First-principles data

vdW-DF2 predicts that Sb_Ga⁰ in Ga₂AlPSb₂ (I4̄m2) (30-atom cell, μ_i = μ_i(pure element)) (remark: doubtful: it includes the strain energy of another functional's geometry) has an energy of formation of 1.9 eV.
N12 gives Liᵢ⁰ in LaYBi₂ intermetallic (R3̄m) (28-atom cell, μ_i = μ_i(pure element)) (remark: doubtful: it includes the strain energy of another functional's geometry) an energy of formation of -0.1 eV.
r2SCAN+D3(BJ) gives S_Se⁰ (site 3 of 3) in ordered PtS₀.₈Se₀.₆Te₀.₆ (P1) (30-atom cell, μ_i = μ_i(pure element)) an energy of formation of -0.1 eV.
DFT (r2SCAN) gives V_Nb⁰ (14-fold site) in Ti₄Nb₃Pt₂ intermetallic (P3̄m1) (36-atom cell, μ_i = μ_i(pure element)) an energy of formation of 2.1 eV.
r2SCAN+SOC gives V_Ca⁰ in ordered Sr₁.₅Ca₀.₅Zn (P4/mmm) (24-atom cell, μ_i = μ_i(pure element)) an energy of formation of 1.0 eV.
DFT (r2SCAN) gives V_Nb⁰ (site 1 of 3) in ordered Ta₀.₃₇₅Nb₀.₆₂₅P (P1) (32-atom cell, μ_i = μ_i(pure element)) an energy of formation of 4.8 eV.
DFT (PBEsol) gives a neutral Ag-on-Al antisite in Ag5Al (P4/mmm) (24-atom cell, Ag-rich) an energy of formation of -0.1 eV.
DFT (PBEsol) predicts that Al_P⁰ (site 2 of 2) in Al₃NP₂ (P6₃mc) (48-atom cell, μ_i = μ_i(pure element)) (remark: doubtful) has an energy of formation of 3.5 eV.
DFT (PBEsol) gives Br_Pb⁰ (site 2 of 2) in ordered K₀.₅Na₀.₅PbBr₃ (R3) (30-atom cell, μ_i = μ_i(pure element)) an energy of formation of 3.5 eV.
MS2 gives a neutral Mg interstitial in MgPtSn (F-43m) (24-atom cell, from the pure elements) (remark: doubtful: it includes the strain energy of another functional's geometry) an energy of formation of -0.4 eV.
DFT (PBEsol) gives V_Mg⁰ (next to 3 Ag, 1 Mg and 12 Zn) in Mg₃AgZn₈ intermetallic (P3m1) (36-atom cell, μ_i = μ_i(pure element)) an energy of formation of 1.3 eV.
rev-vdW-DF2 predicts that a neutral Y vacancy in YCu2As2 (P-3m1) (30-atom cell, from the pure elements) (remark: doubtful: it includes the strain energy of another functional's geometry) has an energy of formation of 4.9 eV.